DFT results

Calculations on TiB [Pnma] (+3% strain applied along the [100] axis) with BEEF-vdW yield a N(E) within ~0.2 eV of E_F of 0.514 states/eV per atom, a total energy per atom referenced to zero strain of 10.78 meV/atom and a uniaxial normal stress (compression negative) of 10.89 GPa.
With rev-vdW-DF2, we obtain for FeTaTe3 [P2_1/m] (ferromagnetic (010) sheets with alternating magnetization) a N(E) within ~0.2 eV of E_F of 0.593 states/eV per atom, a maximum spin magnetic moment on a single atom of 1.922 μB and an energy relative to the ferromagnetically initialized state of 47.20 meV per Fe atom.
Calculations on IrGe2 [C2/m] with PBEsol yield a N(E) within ~0.2 eV of E_F of 0.316 states/eV per atom.
Calculations on Nb2N [P4_2/mnm] with r2SCAN yield a N(E) within ~0.2 eV of E_F of 0.703 states/eV per atom.
With SOGGA, we obtain for As2Te5 [C2/m] (+2% (100) biaxial strain) a N(E) within ~0.2 eV of E_F of 0.157 states/eV per atom.
With r2SCAN, we obtain for CuPtNi2Al2 [Amm2] (uniaxial ε_[001] = +1.6%, ε_⊥ = 0) a N(E) within ~0.2 eV of E_F of 0.418 states/eV per atom, a total energy per atom referenced to zero strain of 2.449 meV/atom and a uniaxial normal stress (compression negative) of 3.786 GPa.
With PBEsol, we obtain for HgInPTe [R3m] a N(E) within ~0.2 eV of E_F of 0.040 states/eV per atom, a polycrystalline shear modulus in the Voigt-Reuss-Hill approximation of 19.78 GPa, a VRH Young's modulus of 52.67 GPa, a single-crystal elastic constant C11 of 80.84 GPa, a single-crystal elastic constant C12 of 34.97 GPa and a single-crystal elastic constant C13 of 34.80 GPa.
With HSE06, we obtain for RuPt2AgAl4 [Pmmm] a N(E) within ~0.2 eV of E_F of 0.243 states/eV per atom.
Calculations on Pt3CuGe6 [R-3m] with r2SCAN yield a N(E) within ~0.2 eV of E_F of 0.309 states/eV per atom.
With PBEsol, we obtain for LaPdSi2 [Cmcm] (+1.5% (001) biaxial strain) a N(E) within ~0.2 eV of E_F of 0.423 states/eV per atom, a total energy per atom referenced to zero strain of 4.752 meV/atom and a direction-averaged in-plane stress σ_ip (positive for tension) of 2.625 GPa.
With PBEsol+SOC, we obtain for FePdAl2 [P4/mmm] a N(E) within ~0.2 eV of E_F of 0.292 states/eV per atom.
Calculations on CoNiW2P4 [P-3m1] (applied [0001]–[1-100] shear of +1.5%) with r2SCAN yield a N(E) within ~0.2 eV of E_F of 0.310 states/eV per atom, a total energy per atom referenced to zero strain of 1.516 meV/atom and a shear stress of 2.460 GPa.
Calculations on Ti6NiS2 [P-62m] with MS2 yield a N(E) within ~0.2 eV of E_F of 0.510 states/eV per atom.
With rSCAN, we obtain for SrCaAu2Ga2 [P-3m1] (uniaxial ε_[0001] = -3%, ε_⊥ = 0) (remark: doubtful: the k-mesh, or the interpolation on it, may be too coarse) a N(E) within ~0.2 eV of E_F of 0.522 states/eV per atom.
With HSE06, we obtain for Pd4Si [P4/nmm] a N(E) within ~0.2 eV of E_F of 0.251 states/eV per atom.
With PBEsol, we obtain for DyRbSe2 [R-3m] (remark: doubtful) a N(E) within ~0.2 eV of E_F of 1.504 states/eV per atom.
With r2SCAN, we obtain for TiNi2Ga [P4/mmm] (+0.8% biaxial strain in the (001) plane) a N(E) within ~0.2 eV of E_F of 0.753 states/eV per atom, a Fermi velocity averaged over the Fermi surface of 2.718 10⁵ m/s, a total energy per atom referenced to zero strain of 1.104 meV/atom and a direction-averaged in-plane stress σ_ip (positive for tension) of 1.836 GPa.
Calculations on Sc2TiO3 [P-3m1] with TM yield a N(E) within ~0.2 eV of E_F of 0.469 states/eV per atom.
With rSCAN, we obtain for antiperovskite Y3SnC a N(E) within ~0.2 eV of E_F of 0.430 states/eV per atom.
With TM, we obtain for As2Ga2S3Te3 [R3m] (+1% biaxial strain in the (0001) plane, other dimensions held) (remark: doubtful: the average over energy may be far from the value at the Fermi level itself, and can even change the other way) a N(E) within ~0.2 eV of E_F of 0.121 states/eV per atom.
With HSE06, we obtain for L12 TiAl3 (+1.5% (001) biaxial strain) a N(E) within ~0.2 eV of E_F of 0.461 states/eV per atom and a Fermi velocity averaged over the Fermi surface of 6.448 10⁵ m/s.
With HSE06, we obtain for Ti2Rh4Ni2B [I4/mmm] (+2% uniaxial strain along [110]) a N(E) within ~0.2 eV of E_F of 0.471 states/eV per atom, a total energy per atom referenced to zero strain of 2.967 meV/atom and a uniaxial normal stress (compression negative) of 4.064 GPa.
Calculations on Bi2RuScO6 [P4/mmm] with LDA+SOC yield a N(E) within ~0.2 eV of E_F of 0.577 states/eV per atom and a maximum spin magnetic moment on a single atom of 0.038 μB.
Calculations on InBi [P4/mmm] (at 1 GPa) with LDA yield a N(E) within ~0.2 eV of E_F of 0.580 states/eV per atom.
With vdW-DF-cx, we obtain for GeSe2 [R-3m] (constrained to the HfSe2 lattice) a N(E) within ~0.2 eV of E_F of 0.534 states/eV per atom and a Fermi velocity averaged over the Fermi surface of 2.959 10⁵ m/s.
With PBEsol, we obtain for NiCu [Pm-3m] a N(E) within ~0.2 eV of E_F of 1.587 states/eV per atom, a Fermi velocity averaged over the Fermi surface of 1.842 10⁵ m/s, a spin polarization near E_F of -44.78 % and a maximum spin magnetic moment on a single atom of 0.184 μB.
With PBEsol, we obtain for VCoGe2 [P4/nmm] (-0.5% biaxial strain in the (001) plane) a N(E) within ~0.2 eV of E_F of 0.751 states/eV per atom, a total energy per atom referenced to zero strain of 0.691 meV/atom and a direction-averaged in-plane stress σ_ip (positive for tension) of -1.661 GPa.
With HSE06, we obtain for Y2W [I4/mmm] a N(E) within ~0.2 eV of E_F of 1.251 states/eV per atom and a Fermi velocity averaged over the Fermi surface of 3.662 10⁵ m/s.
With r2SCAN, we obtain for GaB2NSb2 [P3m1] a N(E) within ~0.2 eV of E_F of 0.073 states/eV per atom, a polycrystalline shear modulus in the Voigt-Reuss-Hill approximation of 73.47 GPa, a VRH Young's modulus of 178.4 GPa, a single-crystal elastic constant C11 of 212.0 GPa, a single-crystal elastic constant C12 of 58.33 GPa and a single-crystal elastic constant C13 of 35.26 GPa.
With vdW-DF3-opt2, we obtain for Zr3Ru2Pt [P4/mmm] (remark: doubtful) a N(E) within ~0.2 eV of E_F of 0.664 states/eV per atom.
With r2SCAN+rVV10, we obtain for IrCo2NiGe4 [Pm] a N(E) within ~0.2 eV of E_F of 0.409 states/eV per atom.
With r2SCAN, we obtain for Ru3Ge [P63/mmc] (on the lattice of Fe3Ge) a N(E) within ~0.2 eV of E_F of 1.410 states/eV per atom.